Crystal & System & Method & Remark & Binding energy (positive if bound) relative to interstitial H 7.0 Å into the 4H-SiC, Fermi level at mid-gap of 4H-SiC [eV] & Binding energy (positive if bound) relative to interstitial H 7.0 Å into the 4H-SiC, Fermi level at the CBM of 4H-SiC [eV] \\
\hline
P_Si + H near the 4H-SiC/SiO2 interface (polar faces) & 3.2 Å into the 4H-SiC from its (0001) silicon-face interface with SiO2 (interface 1) & HSE & one site in one model; not checked against measurements & 0.15 & 0.61 \\